First-principles data

r²SCAN predicts that Ti2W2Rh intermetallic (#139) has a L* of 82, a CIELAB red-green coordinate a* of 0.00, a b* of 3 and a C* (CIELAB color) of 3.